Simulation summary

Ca3Pt4Si2 in C2/m, No. 12 by r²SCAN → interband ε2 (0.5 eV) 62, interband ε2 (0.75 eV) 51, interband ε2 (1 eV) 46, interband ε2 (1.25 eV) 28, interband ε2 (1.5 eV) 19, interband ε2 (2 eV) 12